Compound & System & Theory & Remark & Result \\
\hline
methylated amorphous SiO2 (a model of SiOCH), with 2.8 Si-CH3 and 1.4 OH per nm² & reaction O-H* + TaCl5 → O-TaCl4* + HCl, 1.45 nm² cell & r2SCAN+rVV10 & one patch of a glass that a learned potential made; the slab may have a lower form & Bader charge of the reacting O atom at the transition state -1.44 e; Bader charge of the reacting H atom at the transition state 0.51 e; Bader charge of the reacting Ta atom at the transition state 2.68 e; Bader charge of the reacting Cl atom at the transition state -0.51 e \\
m-HfO$_{2}$(001), clean surface & etch step *HfF2 + HF(g) → *HfF2-F + H (on 1 O) (HF splitting its H-F bond; once the site has reacted with 2 HF), 1.06 nm² cell & r2SCAN+rVV10 & the saddle covers only a later part of the step; the saddle may be that of another motion; the surface is metastable, as it has a lower form & Bader charge of the reacting O atom at the transition state -1.35 e; Bader charge of the reacting Hf atom at the transition state 2.75 e; Bader charge of the reacting F atom at the transition state -0.81 e; Bader charge of the reacting H atom at the transition state 0.63 e \\
a-Al$_{2}$O$_{3}$ (7.2 OH/nm²) & reaction Hf(NEtMe)4 → Hf(NEtMe)3* + NEtMe* (Hf(NEtMe)4 = tetrakis(ethylmethylamido)hafnium), 2.22 nm² cell & r2SCAN+rVV10 & one patch of a glass that a learned potential made; the slab has a lower form & Bader charge of the reacting O atom at the transition state -1.50 e; Bader charge of the reacting Al atom at the transition state 2.56 e; Bader charge of the reacting Hf atom at the transition state 2.50 e; Bader charge of the reacting N atom at the transition state -1.46 e \\